Calculated properties

rutile SnO2 (P4_2/mnm, no. 136), substitutional Sc impurity at the Sn site, charge 0, spin 1/2, about Cs symmetry, nucleus: Sc with 6 O at 2.02 to 2.26 Å, part of the defect, 2.26 Å from the atom with the most spin / r2SCAN on HSE06 geometries (remark: not checked against measurements) / CQ(⁴⁵Sc) -19.7 MHz
baddeleyite-type HfO2, pair made of a substitutional Sc impurity at the Hf site and a substitutional W impurity at the Hf site, charge +2, spin 1/2, about C1 symmetry, nucleus: Sc with 7 O at 2.09 to 2.30 Å, part of the defect, 2.18 Å from the atom with the most spin / HSE06 (remark: not checked against measurements; the sign means little, as η is near 1) / CQ(⁴⁵Sc) 9.58 MHz / asymmetry parameter of the electric-field-gradient (EFG) tensor 0.99
2H-AlN, pair made of a substitutional S impurity at the N site and a substitutional Sc impurity at the Al site, charge 0, spin 1/2, about Cs symmetry, nucleus: Sc with 4 N at 2.05 to 2.46 Å and 1 S at 2.39 Å, part of the defect and with the most spin / PBEsol on HSE06 geometries (remark: not checked against measurements) / CQ(⁴⁵Sc) -21.5 MHz
sinoite (Si2N2O), substitutional Sc impurity at the Si site, charge +1, spin 1, about C1 symmetry, nucleus: Sc with 1 O at 1.85 Å and 4 N at 1.97 to 2.87 Å, part of the defect, 2.17 Å from the atom with the most spin / PBEsol on HSE06 geometries (remark: not checked against measurements; the sign means little, as η is near 1) / CQ(⁴⁵Sc) 49.6 MHz
4H-SiC, pair made of a substitutional As impurity at the Si site and a substitutional Sc impurity at the Si site, 4H polytype, charge +1, spin 1/2, on the hexagonal site of Si and the quasi-cubic site of Si, about Cs symmetry, nucleus: Sc with 5 C at 2.09 to 2.89 Å, part of the defect, 2.16 Å from the atom with the most spin / HSE06 (remark: not checked against measurements) / CQ(⁴⁵Sc) 16.5 MHz / asymmetry parameter of the electric-field-gradient (EFG) tensor 0.83